Q: What does LAK on r2SCAN geometries give for an O atom (bonded to 1 In and 3 Zn at 1.92 to 2.17 Å) in low-density amorphous InGaZnO₄ (5.24 g/cm³) (pristine, quenched model 5) (remark: such values missed their lab check; a learned potential made the glass)?
A: The quadrupole coupling C_Q of ¹⁷O is -1.95 MHz.